Within r²SCAN+rVV10, the band of the antisymmetric Si-O stretch of O bonded to two Si (one mode per cell) at the reacting site after the step O-H* + Si(nPr)(OMe)3 → O-Si(nPr)(OMe)2* + MeOH on α-cristobalite SiO2(101) with 4.9 single silanols per nm² (1.6 nm² cell) (remark: not checked against measurements; the product may have lower forms) is found to have an IR intensity per cell with the field normal to the surface of 220 km/mol.

Within B2GP-PLYP-D3(BJ)//ωB97X-D3(BJ), the gas-phase dissociative ionization e⁻ + MeOCH2CH2OMe → CH2OMe⁺ + CH2OMe + 2 e⁻ (parent molecule: 1,2-dimethoxyethane) (remark: this method's mean absolute error is over its lab check's limit) is found to have a thermochemical threshold Eth(0 K) of 10.33 eV.

Within RPBE//r²SCAN+rVV10, the reaction Li* + F* + NMe3(g) → Li vacancy + LiF(NMe3)(g) at a top Li atom (originally bonded to 5 F) on LiF(100) (1.18 nm² cell) (remark: not checked against measurements) is found to have an overall reaction energy per removed atom of 2.55 eV.

Within B2GP-PLYP-D3(BJ)//ωB97X-D3(BJ), the gas-phase dissociative electron attachment e⁻ + Fe(CO)3(PH3) → Fe(CO)2(PH3)⁻ + CO (remark: not checked against measurements; the double hybrid and the other functionals disagree; a ground state's spin is unsure; spin-contaminated; an electronic state is unsure) is found to have a thermochemical threshold Eth(0 K) of 1.51 eV.